Q: What does r²SCAN give for Cl at the Σ5 (001) twist GB in bcc Mo (substituting for Mo 0.4 Å from the boundary plane, one solute atom per 0.99 nm²) (remark: this method missed its lab check)?
A: The E_seg vs. substitutional solute in bulk Mo (E_seg < 0: segregation favored) is -2.04 eV.